- Sr2Ag3In4Sn (P-4m2): r2SCAN average Bader charge of Sr 1.41 e, average Bader charge of Ag -0.67 e, average Bader charge of In -0.12 e, average Bader charge of Sn -0.33 e
- Cs2 K2 O4 Ru1 (C2/m, #12): r2SCAN average Bader charge of Cs 0.81 e, average Bader charge of K 0.82 e, average Bader charge of Ru 1.40 e, average Bader charge of O -1.17 e
- Au1 Ba1 Ge2 Sn1 (I4mm, #107): r2SCAN average Bader charge of Ba 1.31 e, average Bader charge of Au -0.87 e, average Bader charge of Sn -0.03 e, average Bader charge of Ge -0.20 e
- RhPd3 (I4/mmm): r2SCAN average Bader charge of Rh 0.13 e, average Bader charge of Pd -0.04 e
- Sc4Pt3 (R-3): r2SCAN average Bader charge of Sc 1.59 e, average Bader charge of Pt -2.12 e
- Ba5Sr2Ta3O15 (I4): r2SCAN average Bader charge of Ba 1.59 e, average Bader charge of Sr 1.60 e, average Bader charge of Ta 2.94 e, average Bader charge of O -1.33 e
- Ag1 Bi1 Se2 (I4$_1$/amd, #141): r2SCAN+rVV10 average Bader charge of Ag 0.39 e, average Bader charge of Bi 1.13 e, average Bader charge of Se -0.76 e
- Fe2Ni5Ga (Fmmm): r2SCAN average Bader charge of Fe 0.40 e, average Bader charge of Ni -0.23 e, average Bader charge of Ga 0.33 e
- O7 Sb1 Tl3 (Cmcm, #63): r2SCAN average Bader charge of Tl 1.67 e, average Bader charge of Sb 3.09 e, average Bader charge of O -1.16 e
- N1 Nb1 O1 (P2$_1$/m, #11): r2SCAN average Bader charge of Nb 2.66 e, average Bader charge of O -1.19 e, average Bader charge of N -1.48 e
- C$_{24}$H$_{38}$N$_8$O$_8$ (P$\bar{1}$, #2): r2SCAN+rVV10 average Bader charge of C 0.45 e, average Bader charge of H 0.27 e, average Bader charge of O -1.28 e, average Bader charge of N -1.35 e
- Ag2 Ga1 Sc1 (F$\bar{4}$3m, #216): r2SCAN average Bader charge of Sc 1.51 e, average Bader charge of Ag -0.51 e, average Bader charge of Ga -0.49 e
- Ba3 N3 Os1 (P6$_3$/m, #176): r2SCAN average Bader charge of Ba 1.24 e, average Bader charge of Os 0.76 e, average Bader charge of N -1.45 e
- Ga2 Po1 Se4 (I4/m, #87): r2SCAN+rVV10 average Bader charge of Ga 1.06 e, average Bader charge of Po 0.62 e, average Bader charge of Se -0.69 e
- Ag1 Cu1 Se1 (C2/m, #12): r2SCAN average Bader charge of Ag 0.27 e, average Bader charge of Cu 0.29 e, average Bader charge of Se -0.56 e
- W3O8 (Cmmm): r2SCAN+U average Bader charge of W 3.05 e, average Bader charge of O -1.15 e